Calculated properties

Zr2Nb2BiSb (space group Cmcm) was studied in BEEF-vdW (remark: doubtful: it includes the strain energy of another functional's geometry), where its mixing energy relative to ZrNbSb and ZrNbBi in the I4/mmm structure equals 8.355 meV/atom.